Computed values

With r2SCAN+rVV10 with HSE06 band edges, we obtain for carbon on the oxygen site in α-V2O5 (Pmmn) (Wyckoff position 2a (0.25, 0.25, 1.01)) (remark: further charges may be stable) a number of unpaired electrons in the +4 charge state of 0.00 and a number of unpaired electrons in the +3 charge state of 1.